{"compound": "amorphous SiO2 with 4.1 OH per nm²", "system": "NH3 adsorbed on a full inhibitor layer of bis(dimethylamino)dimethylsilane (bound by SiMe2(NMe2)2 + H* → SiC4H12N* + C2H7N; 2.1 per nm²), 1.45 nm² cell, gas at 10 Pa", "method": "transition-state theory on r2SCAN+rVV10", "remark": "this method missed its lab check on layers' densities and losses; one patch of a glass that a learned potential made; the slab has a lower form", "log10 θ_mol,eq (fractional, non-reactive) at 250 °C": -7.8}
{"compound": "W (110), bare", "system": "bis(ethylbenzene)molybdenum adsorbed on a full inhibitor layer of acetic acid (bound by AcOH → C2H3O2* + ½ H2; 7.4 per nm²), 1.48 nm² surface unit cell, gas-phase pressure of 10 Pa", "method": "transition-state theory on rev-vdW-DF2//r2SCAN+rVV10", "remark": "not checked against measurements; with estimated vibrations", "log10 θ_mol,eq (fractional, non-reactive) at 250 °C": -9.4}
{"compound": "NH2/NH-terminated amorphous Si3N4 (4.3 NH2/nm², 4.3 NH/nm²)", "system": "tetrakis(dimethylamido)titanium adsorbed on a full inhibitor layer of acetylacetone (enol) (bound by Hacac + NH2* → C5H7O2* + NH3; 3.4 per nm²), 1.16 nm² surface unit cell, gas-phase pressure of 10 Pa", "method": "transition-state theory on rev-vdW-DF2//r2SCAN+rVV10", "remark": "not checked against measurements; one patch of a glass that a learned potential made; the slab has a lower form; with estimated vibrations", "log10 θ_mol,eq (fractional, non-reactive) at 250 °C": -9.4}
{"compound": "bare Ru(0001)", "system": "MoCl5 adsorbed on a full inhibitor layer of acetic acid (bound by AcOH → C2H3O2* + ½ H2; 7.6 per nm²), less one molecule per cell,, 1.57 nm² cell, gas at 10 Pa", "method": "transition-state theory on optB88-vdW//r2SCAN+rVV10", "remark": "not checked against measurements; the adsorbed precursor is ionized, so this holds only at about one per cell; with estimated vibrations", "log10 θ_mol,eq (fractional, non-reactive) at 400 °C": -1.0}
{"compound": "bare TiN(100)", "system": "WOCl4 adsorbed, 1.16 nm² cell, gas at 10 Pa", "method": "transition-state theory on optB88-vdW//r2SCAN+rVV10", "remark": "not checked against measurements", "log10 θ_mol,eq (fractional, non-reactive) at 250 °C": 0.0}